First-principles data

At the transition-state theory on optB88-vdW//r2SCAN+rVV10 level, the reaction O-[C3H9Si]* + Y(MeCp)3 → O-Y(MeCp)2* + [C3H9Si]MeCp (Y(MeCp)3 = tris(methylcyclopentadienyl)yttrium) at a full inhibitor layer of (dimethylamino)trimethylsilane (bound by SiMe3(NMe2) + H* → SiC3H9* + C2H7N; 2.8 per nm²), less one molecule per cell, on a-SiO2 with a surface OH coverage of 4.1 per nm² (at a gas pressure of 10 Pa, in a 1.45 nm² simulation cell) (remark: not checked against measurements; a higher saddle may lie on the way; from a constrained structure, not a true saddle; one patch of a glass that a learned potential made; the slab has a lower form; with estimated vibrations) shows a base-10 logarithm of the per-site net rate in s⁻¹ at 150 °C, assuming no competing reactions of -29.2, a base-10 logarithm of the per-site net rate in s⁻¹ at 250 °C, assuming no competing reactions of -24.1 and a base-10 logarithm of the per-site net rate in s⁻¹ at 350 °C, assuming no competing reactions of -20.7.
According to transition-state theory on ωB97M-V//r2SCAN+rVV10, the reaction O-H* + Ge2H6 → O-GeH3* + GeH4 on a-HfO2 with a surface OH coverage of 6.7 per nm² (at a gas pressure of 10 Pa, in a 1.19 nm² simulation cell) (remark: r2SCAN+rVV10 missed its lab check on sticking probabilities; a higher saddle may lie on the way; an approximate top, which may be no true saddle; one patch of a glass that a learned potential made) has a base-10 logarithm of the per-site net rate in s⁻¹ at 150 °C, assuming no competing reactions of -5.9, a base-10 logarithm of the per-site net rate in s⁻¹ at 250 °C, assuming no competing reactions of -4.9, a base-10 logarithm of the per-site net rate in s⁻¹ at 350 °C, assuming no competing reactions of -4.2 and a base-10 logarithm of the per-site net rate in s⁻¹ at 450 °C, assuming no competing reactions of -3.6.